Calculated properties

[PBEsol] MnFe5Ni6 in P4/mmm: density of states within about 0.4 eV of the Fermi level = 0.945 states/eV per atom, spin polarisation near the Fermi level = -4.47 %, shear modulus (Hill average) = 108.5 GPa, Young's modulus (Hill average) = 276.7 GPa, elastic constant C11 = 392.9 GPa, elastic constant C12 = 42.66 GPa
[HSE06] monoclinic MgNi9Y2 in #12: density of states within about 0.4 eV of the Fermi level = 0.289 states/eV per atom, spin polarisation near the Fermi level = 16.41 %, largest spin moment on one atom = 0.713 μB